crystal & symmetry & system & theory & displacement u_⊥ from the bulk lattice site (normal to the vicinal plane, positive outwards) [angstrom] & average change from bulk in the lengths of bonds to neighboring atoms [%] & centre of the occupied d band (ε_d − E_F) [eV] & atomic moment μ_at [μB] \\
\hline
cobalt metal (Co) & Fm-3m & kink in the {100}-microfaceted close-packed step (A step) on the (111) surface, unreconstructed, from the vicinal (9 7 13) surface with kinks 6.1 Å apart and terraces 8.2 Å wide, mean over the Co atoms with 9 neighbours within 2.94 Å & DFT-PBEsol & -0.05 & -1.0 & -2.09 & 1.71 \\